aqueous transformation of the reactants H2O2 and Sc(OH)2(OScCl2(H2O))(H2O) into the products ScCl2(OOH)(H2O) and Sc(OH)3(H2O), undissociated molecules at 1 mol/L in pure water, no explicit solvent
functional: LC-ωPBE-D3(BJ)/SMD//B3LYP-D4
remark: checked against only a few measurements
change in Gibbs energy on reaction at 25 °C: 30.2 kJ/mol

the reaction CuH* + H* → Cu* + H2* on Al/Cu-terminated θ-CuAl2(101)
functional: harmonic transition-state theory on rev-vdW-DF2
remark: this method missed its lab check on barriers; the saddle is only one stage's, and another may be higher; DFT didn't follow the whole path
200 °C forward rate constant per site at unit coverages, log10(k/s⁻¹): 3.1
300 °C forward rate constant per site at unit coverages, log10(k/s⁻¹): 5.0
400 °C forward rate constant per site at unit coverages, log10(k/s⁻¹): 6.3
log10(k_rev/s⁻¹) at 300 °C, per site at unit coverages: 4.4